DFT results

Q: What does MACE-MPA-0 (machine-learned potential) give for SnTe₃Zn [R3m]?
A: The lowest optical phonon at the zone centre (negative if imaginary) is -32.83 cm⁻¹.

Task: estimate the DFT-PBE result for InNTiZr [P-6m2].
Answer: lowest optical phonon at the zone centre (negative if imaginary) 62.93 cm⁻¹

Q: What does DFT-PBEsol give for ScAl2In3N6 [C2/m]?
A: The lowest optical phonon at the zone centre (negative if imaginary) is 132.9 cm⁻¹ and the mean electronic relative permittivity is 8.071.

Task: estimate the SevenNet-0 (machine-learned potential) result for HfN₃TiZr [P3m1].
Answer: lowest optical phonon at the zone centre (negative if imaginary) 103.0 cm⁻¹

Q: What does MEAM (force field) give for FeMn₂Ni [P4mm]?
A: The lowest optical phonon at the zone centre (negative if imaginary) is 111.9 cm⁻¹.

Q: What does PET-OMat-S (machine-learned potential) give for ordered Ta₀.₅Nb₀.₅P [Pc]?
A: The lowest optical phonon at the zone centre (negative if imaginary) is 127.2 cm⁻¹.

Task: estimate the PET-MAD-S 1.6 (machine-learned potential) result for HgZnSe2 [P63mc].
Answer: lowest optical phonon at the zone centre (negative if imaginary) 20.58 cm⁻¹

Task: estimate the SevenNet-l3i5+D3(BJ) (machine-learned potential) result for BiSb₅Se₂Te₇ [Cm].
Answer: lowest optical phonon at the zone centre (negative if imaginary) 35.73 cm⁻¹

Task: estimate the PET-OMat-S (machine-learned potential) result for C₂SiW [P6₃mc].
Answer: lowest optical phonon at the zone centre (negative if imaginary) 58.69 cm⁻¹

Q: What does MACE-MPA-0 (machine-learned potential) give for Co3Au [Pm-3m]?
A: The lowest optical phonon at the zone centre (negative if imaginary) is 64.53 cm⁻¹.

Task: estimate the rigid-ion Morse (force field) result for Al₄GeO₈ [C2/m].
Answer: lowest optical phonon at the zone centre (negative if imaginary) 175.6 cm⁻¹

Q: What does PET-MAD-S 1.6 (machine-learned potential) give for Al₂NbRu₃ [P-3m1]?
A: The lowest optical phonon at the zone centre (negative if imaginary) is 181.7 cm⁻¹.

Task: estimate the PET-MAD-S 1.6 (machine-learned potential) result for ordered Zr₀.₄Ti₀.₆N [C2/m].
Answer: lowest optical phonon at the zone centre (negative if imaginary) 179.5 cm⁻¹

Q: What does DFT-PBEsol give for FeNi2 [Pmmm]?
A: The lowest optical phonon at the zone centre (negative if imaginary) is 108.2 cm⁻¹.

Task: estimate the PET-OMAD-S (machine-learned potential) result for Nb₂Zr [Fmmm].
Answer: lowest optical phonon at the zone centre (negative if imaginary) 58.58 cm⁻¹

Q: What does MACE-MPA-0 (machine-learned potential) give for Ga₂Ni₃Sb₂ [C2/m]?
A: The lowest optical phonon at the zone centre (negative if imaginary) is 71.43 cm⁻¹.